At the r2SCAN meta-GGA level, an O atom (neighbours Ga at 1.92 Å (which has 4 O), Zn at 1.94 Å (4 O), Ga at 2.00 Å (4 O), Ga at 2.18 Å (5 O); 2.53 Å from the defect) at interstitial H (charge 0; as H on metal; nearest metals Zn at 1.8 Å, Zn at 2.1 Å, In at 2.6 Å, Zn at 2.8 Å and In at 3.1 Å) in InGaZnO4 quenched into the amorphous state at 3 K ps⁻¹ (remark: a learned potential made the glass; the structure isn't a minimum in HSE06; this form is never the stable one in HSE06) shows an isotropic ¹⁷O hyperfine coupling of -19.9 MHz, a principal ¹⁷O hyperfine value (smallest in size) of -9.9 MHz, a principal ¹⁷O hyperfine value (middle in size) of -10.0 MHz and a principal ¹⁷O hyperfine value (largest in size) of -40.0 MHz.